compound	case	functional	remark	result
free-standing (001) slab of tetragonal (P42/nmc) HfO2 with 6 cation layers	1 oxygen per 25 Å² of each face exchanged for 2 fluorine apiece, indices for lattice parameters 3.6, 3.6 and 5.2 Å	one-shot HSE06 on r²SCAN+rVV10 orbitals and geometries	not checked against measurements; the film left that phase as it relaxed, and what it became depends on the search	surface excess energy per unit area, averaged over the top and bottom surfaces and referenced to the crystal and free HF and H2O at 0 K -0.321 J m-2; energy above the monoclinic bulk (space group P21/c), with HF and H2O referenced to the free molecules at 0 K 70.5 meV per cation; reaction energy ΔE_r of the pristine film with HF, releasing H2O, per O replaced by 2 F (negative if favourable) -2.625 eV
free-standing (111) slab of polar orthorhombic (Pca21) ZrO2 with 5 cation layers	polarization along c, HCl adsorbed on both sides, 3 per side per 46 Å² surface cell	r²SCAN on r²SCAN+rVV10 geometries	not checked against measurements; includes the effect of the field from its faces' net charge; it may have no barrier to the lower form; only metastable	surface excess energy per unit area relative to the parent crystal and gaseous HCl at 0 K, averaged over both sides -0.043 J m-2; energy with respect to the bulk monoclinic (P21/c) phase and isolated HCl at 0 K 37.6 meV per cation; average adsorption energy E_ads per HCl molecule, referenced to the clean slab (negative if favourable) -1.325 eV
free-standing (111) slab of polar orthorhombic (Pca21) Hf0.5Zr0.5O2 with 5 cation layers	P_s along c, interleaved Hf and Zr atomic layers, double-sided H2O adsorption, 1 per side per 45 Å² cell	PBEsol on r²SCAN+rVV10 geometries	not checked against measurements; includes the effect of the field from its faces' net charge	surface excess energy per unit area relative to the parent crystal and gaseous H2O at 0 K, averaged over both sides 0.790 J m-2; energy with respect to the bulk monoclinic (P21/c) phase and isolated H2O at 0 K 279.1 meV per cation